1. high quartz (silicon(IV) oxide): Tersoff (force field) E − E(Ima2) 8.83 meV/atom
2. Pb1 S1 Zr1 [No. 129], at 1.5 GPa: DFT-PBEsol a 3.950 Å, lattice parameter c 8.094 Å, theoretical density 8.691 g cm⁻³, average nearest-neighbour interatomic distance 2.655 Å, min. Zr–1NN distance 2.586 Å, maximum distance from Zr to its first-shell neighbors 3.144 Å